First-principles data

HSE06 predicts that kyanite (Al2SiO5) (uniaxial strain ε = +1.5% along [010]) has a longest Al bond length in the first coordination shell of 2.010 Å and a mean ε_trans of -0.289 %.